1. Hg3Sn (C2/m): PBE (remark: doubtful) DOS at the Fermi level 0.290 states/eV per atom
2. SnSSe (P$\bar{3}$m1), fixed MoSSe cell: LDA DOS at the Fermi level 0.523 states/eV per atom
3. NiAg (R$\bar{3}$m), (11$\bar{2}$0) in-plane biaxial strain of +3%: PBEsol DOS at the Fermi level 1.068 states/eV per atom, average band velocity magnitude at E$_{F}$ 3.233 10⁵ m/s
4. PtNiGeSi (Pmn2$_{1}$): r2SCAN DOS at the Fermi level 0.259 states/eV per atom
5. Pb$_{2}$CGe (R3m): PBE+D3 DOS at the Fermi level 0.234 states/eV per atom
6. TiSi$_{2}$ (Immm): LDA DOS at the Fermi level 0.445 states/eV per atom, average band velocity magnitude at E$_{F}$ 6.216 10⁵ m/s
7. L12 Pt$_{3}$In (Pm$\bar{3}$m), (111) in-plane biaxial strain of +1.6%: PBEsol DOS at the Fermi level 0.800 states/eV per atom, average band velocity magnitude at E$_{F}$ 3.872 10⁵ m/s, energy difference ΔE with respect to the unstrained lattice 8.256 meV atom⁻¹, mean in-plane stress (negative in compression) 5.109 GPa
8. Mn$_{2}$FeCo (P4/mmm), -1% uniaxial strain parallel to [001]: PBEsol DOS at the Fermi level 0.880 states/eV per atom, average band velocity magnitude at E$_{F}$ 2.431 10⁵ m/s, degree of spin polarisation around E$_{F}$ 74.30 %, max. atomic spin moment m$_{s}$ 2.308 μ_B, energy difference ΔE with respect to the unstrained lattice 0.604 meV atom⁻¹, σ$_{uniaxial}$ (tensile > 0) -1.774 GPa